First-principles data

gaseous W(CO)5, name: pentacarbonyltungsten / G0W0@ωB97X-D3(BJ)//ωB97X-D3(BJ) (remark: not checked against measurements) / binding energy of occupied level 13 (counted from the highest, with levels of like energy grouped) 34.8 eV
gaseous GaMe2(PH3), name: dimethyl(phosphine)gallium / G0W0@ωB97X-D3(BJ)//ωB97X-D3(BJ) (remark: not checked against measurements) / binding energy of occupied level 13 (counted from the highest, with levels of like energy grouped) 21.8 eV / binding energy of occupied level 14 (counted from the highest, with levels of like energy grouped) 24.7 eV
gaseous TaCl3(OH), name: trichloro(hydroxo)tantalum / G0W0@ωB97X-D3(BJ)//ωB97X-D3(BJ) (remark: not checked against measurements) / binding energy of occupied level 13 (counted from the highest, with levels of like energy grouped) 14.0 eV / binding energy of occupied level 14 (counted from the highest, with levels of like energy grouped) 18.4 eV / binding energy of occupied level 15 (counted from the highest, with levels of like energy grouped) 24.8 eV / binding energy of occupied level 16 (counted from the highest, with levels of like energy grouped) 31.5 eV
gaseous Co(CO)(NO)(OH2), name: aqua(carbonyl)(nitrosyl)cobalt / G0W0@ωB97X-D3(BJ)//ωB97X-D3(BJ) (remark: not checked against measurements; spin-contaminated) / binding energy of occupied level 13 (counted from the highest, with levels of like energy grouped) 16.2 eV / binding energy of occupied level 14 (counted from the highest, with levels of like energy grouped) 17.4 eV / binding energy of occupied level 15 (counted from the highest, with levels of like energy grouped) 18.6 eV / binding energy of occupied level 16 (counted from the highest, with levels of like energy grouped) 20.0 eV / binding energy of occupied level 17 (counted from the highest, with levels of like energy grouped) 20.9 eV / binding energy of occupied level 18 (counted from the highest, with levels of like energy grouped) 21.6 eV
gaseous S(OtBu)2, name: bis(tert-butoxo)sulfur / G0W0@ωB97X-D3(BJ)//ωB97X-D3(BJ) / binding energy of occupied level 13 (counted from the highest, with levels of like energy grouped) 15.7 eV / binding energy of occupied level 14 (counted from the highest, with levels of like energy grouped) 16.0 eV / binding energy of occupied level 15 (counted from the highest, with levels of like energy grouped) 16.6 eV / binding energy of occupied level 16 (counted from the highest, with levels of like energy grouped) 17.7 eV / binding energy of occupied level 17 (counted from the highest, with levels of like energy grouped) 19.0 eV
gaseous GeCl4(NMe3), name: tetrachloro(trimethylamine)germanium / G0W0@ωB97X-D3(BJ)//ωB97X-D3(BJ) / binding energy of occupied level 13 (counted from the highest, with levels of like energy grouped) 18.1 eV
gaseous SeF5, name: selenium pentafluoride / G0W0@ωB97X-D3(BJ)//ωB97X-D3(BJ) (remark: not checked against measurements) / binding energy of occupied level 13 (counted from the highest, with levels of like energy grouped) 38.1 eV / binding energy of occupied level 14 (counted from the highest, with levels of like energy grouped) 38.5 eV / binding energy of occupied level 15 (counted from the highest, with levels of like energy grouped) 40.5 eV
gaseous c-C4F6, name: hexafluorocyclobutene / G0W0@ωB97X-D3(BJ)//ωB97X-D3(BJ) (remark: not checked against measurements) / binding energy of occupied level 13 (counted from the highest, with levels of like energy grouped) 20.4 eV / binding energy of occupied level 14 (counted from the highest, with levels of like energy grouped) 20.4 eV / binding energy of occupied level 15 (counted from the highest, with levels of like energy grouped) 21.5 eV / binding energy of occupied level 16 (counted from the highest, with levels of like energy grouped) 23.7 eV / binding energy of occupied level 17 (counted from the highest, with levels of like energy grouped) 29.5 eV / binding energy of occupied level 18 (counted from the highest, with levels of like energy grouped) 38.4 eV
gaseous NiOCl, name: chlorooxonickel / G0W0@ωB97X-D3(BJ)//ωB97X-D3(BJ) (remark: not checked against measurements) / binding energy of occupied level 13 (counted from the highest, with levels of like energy grouped) 15.9 eV / binding energy of occupied level 14 (counted from the highest, with levels of like energy grouped) 16.1 eV / binding energy of occupied level 15 (counted from the highest, with levels of like energy grouped) 16.6 eV / binding energy of occupied level 16 (counted from the highest, with levels of like energy grouped) 24.5 eV / binding energy of occupied level 17 (counted from the highest, with levels of like energy grouped) 28.4 eV / binding energy of occupied level 18 (counted from the highest, with levels of like energy grouped) 31.1 eV
gaseous Si(NEtMe)(OMe)2, name: (ethylmethylamido)dimethoxosilicon / G0W0@ωB97X-D3(BJ)//ωB97X-D3(BJ) (remark: not checked against measurements) / binding energy of occupied level 13 (counted from the highest, with levels of like energy grouped) 14.2 eV / binding energy of occupied level 14 (counted from the highest, with levels of like energy grouped) 14.8 eV / binding energy of occupied level 15 (counted from the highest, with levels of like energy grouped) 15.3 eV / binding energy of occupied level 16 (counted from the highest, with levels of like energy grouped) 15.8 eV / binding energy of occupied level 17 (counted from the highest, with levels of like energy grouped) 16.3 eV / binding energy of occupied level 18 (counted from the highest, with levels of like energy grouped) 16.4 eV
gaseous FeI(CO)2, name: dicarbonyliodoiron / G0W0@ωB97X-D3(BJ)//ωB97X-D3(BJ) (remark: not checked against measurements) / binding energy of occupied level 13 (counted from the highest, with levels of like energy grouped) 15.7 eV / binding energy of occupied level 14 (counted from the highest, with levels of like energy grouped) 16.0 eV / binding energy of occupied level 15 (counted from the highest, with levels of like energy grouped) 16.6 eV / binding energy of occupied level 16 (counted from the highest, with levels of like energy grouped) 17.0 eV / binding energy of occupied level 17 (counted from the highest, with levels of like energy grouped) 20.0 eV / binding energy of occupied level 18 (counted from the highest, with levels of like energy grouped) 20.0 eV
gaseous Fe(CO)4(NH3), name: amminetetracarbonyliron / G0W0@ωB97X-D3(BJ)//ωB97X-D3(BJ) (remark: not checked against measurements) / binding energy of occupied level 13 (counted from the highest, with levels of like energy grouped) 29.5 eV / binding energy of occupied level 14 (counted from the highest, with levels of like energy grouped) 34.2 eV
gaseous Ni(C2H4)(CO)2, name: dicarbonyl(ethylene)nickel / G0W0@ωB97X-D3(BJ)//ωB97X-D3(BJ) (remark: not checked against measurements) / binding energy of occupied level 13 (counted from the highest, with levels of like energy grouped) 19.6 eV / binding energy of occupied level 14 (counted from the highest, with levels of like energy grouped) 24.4 eV / binding energy of occupied level 15 (counted from the highest, with levels of like energy grouped) 35.0 eV
gaseous TaCl4(OCH2CF3), name: tetrachloro(2,2,2-trifluoroethoxo)tantalum / G0W0@ωB97X-D3(BJ)//ωB97X-D3(BJ) (remark: not checked against measurements) / binding energy of occupied level 13 (counted from the highest, with levels of like energy grouped) 15.7 eV / binding energy of occupied level 14 (counted from the highest, with levels of like energy grouped) 15.9 eV / binding energy of occupied level 15 (counted from the highest, with levels of like energy grouped) 17.1 eV / binding energy of occupied level 16 (counted from the highest, with levels of like energy grouped) 17.4 eV / binding energy of occupied level 17 (counted from the highest, with levels of like energy grouped) 17.7 eV / binding energy of occupied level 18 (counted from the highest, with levels of like energy grouped) 19.6 eV
gaseous Zr(OMe)4(SMe2), name: (dimethyl sulfide)tetramethoxozirconium / G0W0@ωB97X-D3(BJ)//ωB97X-D3(BJ) (remark: not checked against measurements) / binding energy of occupied level 13 (counted from the highest, with levels of like energy grouped) 15.0 eV / binding energy of occupied level 14 (counted from the highest, with levels of like energy grouped) 15.1 eV / binding energy of occupied level 15 (counted from the highest, with levels of like energy grouped) 15.3 eV / binding energy of occupied level 16 (counted from the highest, with levels of like energy grouped) 15.7 eV / binding energy of occupied level 17 (counted from the highest, with levels of like energy grouped) 19.8 eV / binding energy of occupied level 18 (counted from the highest, with levels of like energy grouped) 21.4 eV
gaseous HfF3(NMe2), name: (dimethylamido)trifluorohafnium / G0W0@ωB97X-D3(BJ)//ωB97X-D3(BJ) (remark: not checked against measurements) / binding energy of occupied level 13 (counted from the highest, with levels of like energy grouped) 27.9 eV / binding energy of occupied level 14 (counted from the highest, with levels of like energy grouped) 35.3 eV / binding energy of occupied level 15 (counted from the highest, with levels of like energy grouped) 35.9 eV